Compound  Symmetry  Functional  Result
Al2Fe3La  Cmmm  r2SCAN  transport spin polarization (negative if minority spins dominate) 61 %; lowest Drude plasma frequency in any crystal direction 3.89 eV; largest principal plasma frequency 4.35 eV; product of bulk resistivity and electron mean free path 13.9 10⁻¹⁶ Ω m²; ρ × λ (best axis) 13.2 10⁻¹⁶ Ω m²; ρ0λ along the worst transport axis 14.4 10⁻¹⁶ Ω m²
L21 AlCo2Fe  -  r2SCAN  transport spin polarization (negative if minority spins dominate) 99 %; lowest Drude plasma frequency in any crystal direction 5.71 eV; largest principal plasma frequency 5.71 eV; product of bulk resistivity and electron mean free path 12.9 10⁻¹⁶ Ω m²; ρ × λ (best axis) 12.9 10⁻¹⁶ Ω m²; ρ0λ along the worst transport axis 12.9 10⁻¹⁶ Ω m²
CaCuSb  P63/mmc  r2SCAN  transport spin polarization (negative if minority spins dominate) 0.00 %; lowest Drude plasma frequency in any crystal direction 0.22 eV; largest principal plasma frequency 0.44 eV; ρ × λ (best axis) 904.2 10⁻¹⁶ Ω m²; square root of the Fermi-surface average of v_F² 2.79 10⁵ m/s; ħω_p,a 0.44 eV
Ir2Mo  Pnma  r2SCAN  transport spin polarization (negative if minority spins dominate) 0.00 %; lowest Drude plasma frequency in any crystal direction 3.31 eV; largest principal plasma frequency 4.44 eV; product of bulk resistivity and electron mean free path 18.0 10⁻¹⁶ Ω m²; ρ × λ (best axis) 13.4 10⁻¹⁶ Ω m²; ρ0λ along the worst transport axis 23.2 10⁻¹⁶ Ω m²
Al5Ir2Sr  Immm  r2SCAN  transport spin polarization (negative if minority spins dominate) 0.00 %; lowest Drude plasma frequency in any crystal direction 4.05 eV; largest principal plasma frequency 5.61 eV; product of bulk resistivity and electron mean free path 14.4 10⁻¹⁶ Ω m²; ρ × λ (best axis) 10.2 10⁻¹⁶ Ω m²; ρ0λ along the worst transport axis 18.3 10⁻¹⁶ Ω m²
Ir2NiU  P4/mmm  r2SCAN  transport spin polarization (negative if minority spins dominate) -17 %; lowest Drude plasma frequency in any crystal direction 2.79 eV; largest principal plasma frequency 3.38 eV; product of bulk resistivity and electron mean free path 14.6 10⁻¹⁶ Ω m²; ρ × λ (best axis) 13.6 10⁻¹⁶ Ω m²; ρ0λ along the worst transport axis 17.1 10⁻¹⁶ Ω m²
Dy2IrNi  P21/m  r2SCAN  transport spin polarization (negative if minority spins dominate) 0.00 %; lowest Drude plasma frequency in any crystal direction 3.09 eV; largest principal plasma frequency 3.93 eV; product of bulk resistivity and electron mean free path 18.4 10⁻¹⁶ Ω m²; ρ × λ (best axis) 16.2 10⁻¹⁶ Ω m²; ρ0λ along the worst transport axis 25.0 10⁻¹⁶ Ω m²
Al7Fe5Y  Imm2  r2SCAN  transport spin polarization (negative if minority spins dominate) 21 %; lowest Drude plasma frequency in any crystal direction 2.29 eV; largest principal plasma frequency 3.76 eV; product of bulk resistivity and electron mean free path 22.1 10⁻¹⁶ Ω m²; ρ × λ (best axis) 15.9 10⁻¹⁶ Ω m²; ρ0λ along the worst transport axis 35.4 10⁻¹⁶ Ω m²